Simulation summary

## cubic neon in No. 229
HSEsol results
computed bandgap energy: 14.70 eV
experiment: Ne (solid, Fm-3m): band gap 21.4 eV (single crystal)

## tetragonal manganese mononitride in No. 139, +1% isotropic strain within the (100) plane
HSE06 results
computed bandgap energy: 0.00 eV

## monoclinic V2Nb3Te4 in No. 8
r²SCAN results
computed bandgap energy: 0.00 eV

## hexagonal Ga2Y in No. 191
HSE06 results
computed bandgap energy: 0.00 eV
experiment: band gap 0 eV (C32, a metal, no gap)

## monoclinic Mn6PdFe2 in No. 12, +0.8% isotropic strain within the (001) plane
r²SCAN results
remark: not the ground state; doubtful
computed bandgap energy: 0.00 eV

## Y4SnWS2 in P2/m
HSE03 results
computed bandgap energy: 0.00 eV

## ilmenite-type CuVO3 in R-3, +4.5% uniaxial strain along [0001]
HSE06 results
computed bandgap energy: 1.48 eV

## La6Mn2InGaS14 in P3, spins alternating (0001) planes
HSE06 results
computed bandgap energy: 3.10 eV

## rhombohedral C3I3N3 in No. 167, at 3 GPa
HSE06+D3 results
computed bandgap energy: 3.30 eV

## hexagonal Ir3PuB2 in No. 191, +1.6% isotropic strain within the (0001) plane
MGGAC results
computed bandgap energy: 0.00 eV

## 211 MAX phase vanadium aluminum carbide, -2.4% biaxial strain parallel to (11-20), zero out-of-plane strain
r²SCAN results
computed bandgap energy: 0.00 eV
experiment: unstrained V2AlC (MAX phase, P63/mmc): band gap 0 eV (a metal, no gap)

## cubic TaRb3Se4 in No. 217
HSE06 results
computed bandgap energy: 2.99 eV